Calculated properties

| formula | functional | remark | result |
|---|---|---|---|
| SiC4.556 glass (density 2.213 g/cm³) | r2SCAN+rVV10 | a learned potential made the glass | modulus of elasticity 206.444 GPa; mean coordination number ⟨r⟩ 3.270; mean bond distance 1.633 Å; ΔE_f 0.569 eV per atom; pressure P -1.961 GPa |
| amorphous Si39H35C26 at 1.929 g/cm³ | r2SCAN+rVV10 | a learned potential made the glass | modulus of elasticity 80.671 GPa; mean bond distance 1.937 Å; ΔE_f 0.077 eV per atom; pressure P -1.183 GPa |
| C:H glass (93 at.% C and 7 at.% H, density 2.508 g/cm³) | r2SCAN+rVV10 | a learned potential made the glass | modulus of elasticity 373.637 GPa; mean coordination number ⟨r⟩ 3.277; mean bond distance 1.476 Å; ΔE_f 0.552 eV per atom; pressure P 1.665 GPa |